the Σ31 (7-32)[11-2] symmetric tilt grain boundary in bcc Mo by r²SCAN + Landauer transport (remark: this method missed its lab check) => specific resistance 0.948 fΩ m², mean electron reflection probability 53.6 %, Landauer conductance per area 0.5648 ×10¹⁵ S/m²
loss of one Ni atom from Ni(C2H4) to give C2H4 in the gas phase by PBE0-D3(BJ)//ωB97X-D3(BJ) (remark: not checked against measurements) => bond dissociation energy at 0 K 1.03 eV
atomic Cl adsorbed on hydroxylated monoclinic HfO2(001), with 7.6 bridging OH per nm², coverage 0.95 per nm² by rev-vdW-DF2//r²SCAN+rVV10 (remark: not checked against measurements) => adsorption energy (negative if bound) -1.36 eV, adsorption energy (against half a free Cl2 molecule) 0.06 eV
Mg in place of Ga at the 180° domain wall on (21-30) in wurtzite GaN, an IDB* with a kink every 2½ cells, whose step moves those kinks, charge -1, one defect per 87 Å² of wall by r²SCAN on r²SCAN+rVV10 geometries (remark: not checked against measurements) => barrier for the same area of wall without the defect 1.135 eV
HF + InCl2(PH2)(H2O) → PH3 + InFCl2(H2O) (in water), 1 M undissociated species in pure water, implicit solvent only by ωB97M-V/SMD//B3LYP-D4 (remark: checked against only a few measurements; the continuum hydrates HF too weakly) => Gibbs energy of reaction at 25 °C -4.7 kJ/mol, electronic energy of reaction 3.3 kJ/mol
Pt2Si (space group I4/mmm), Si on Pt's site paired with one Pt vacancy by DFT-r2SCAN (remark: this method missed its lab check on diffusion in compounds) => effective formation energy (stoichiometric crystal at 300 °C) 3.61 eV
gaseous Mn(CO)2, name: dicarbonylmanganese by ωB97M-V without VV10//ωB97X-D3(BJ) (remark: not checked against measurements) => mean static electronic polarizability 13.2 Å³
N on O's site in amorphous In-Ga-Zn oxide (In:Ga:Zn = 1:1:4), at an O site originally bonded to Zn at 1.94 Å, Zn at 1.99 Å, Zn at 2.01 Å, Zn at 2.02 Å by DFT-r2SCAN (remark: a learned potential made the glass; not checked against measurements, and a related check on crystals missed; a single hole may be bound too weakly; one site in one model; may include the glass's own relaxation; in a larger cell the conduction band may take its electrons) => transition level below conduction band (0/-1) 0.33 eV, transition level above valence band (0/-1) 0.92 eV
NO(ads) on tetragonal MoSi2(112), Si termination, in-plane cell area 1.24 nm² by rev-vdW-DF2 => work function (0.8 per nm²) 4.79 eV, mean Bader charge per adsorbate (0.8 per nm²) -2.24 e
ZnInGaO4 (space group R3m), interstitial Ta by DD-RSH-CAM (remark: this charge state isn't settled) => distance from the Ta atom to its nearest neighbour, O (charge +3) 1.89 Å
sapphire (aluminum oxide), Cl–H complex (Cl_O–H_i), charge +2, C1 symmetry, local vibrational mode: the 3rd highest of 3, a bend or wag of H across its bond to O by PBEsol at r²SCAN's lattice => harmonic wavenumber 961 cm-1
silicon-I, Mo on a lattice site, charge -1, spin 1/2, about D2d symmetry, nucleus: Si with 4 Si at 2.35 to 2.36 Å, 3.87 Å from the atom with the most spin, mean of 4 alike by DFT-HSE06 (remark: the isotropic part lacks core polarization) => isotropic ²⁹Si hyperfine coupling a -34.1 MHz, axial ²⁹Si hyperfine coupling b (A∥ = a + 2b) -1.95 MHz